DFT results

| Crystal | Symmetry | System | Theory | Electron work function [eV] |
|---|---|---|---|---|
| (116) Rh₄Ni₆Ac₅B₁₀C₅ surface | I4/mmm | spin polarization neglected | r²SCAN | 3.28 |